Simulation summary

| Crystal | System | Functional | Remark | Result |
|---|---|---|---|---|
| wurtzite AlN with 12.5% Li and 12.5% P on the cation sublattice | no applied stress, one quasirandom Al36Li6P6N48 supercell, single-domain homogeneous reversal by way of the h-BN-type structure | HSE06 on r²SCAN+rVV10 geometries | - | theoretical Eg (at the transition state) 1.7 eV |
| otherwise clean AlN(10-10) surface | reaction H* + H* → H2(g) (recombinative desorption) at two top atoms that face each other across a trough (Al-H and N-H), lateral cell area of 1.23 nm² | RPBE//r²SCAN+rVV10 | not checked against measurements | ΔE to the non-interacting products (reaction energy) 1.11 eV; ΔEr to the adsorbed product state, prior to desorption 1.05 eV; E_des (product) 0.05 eV |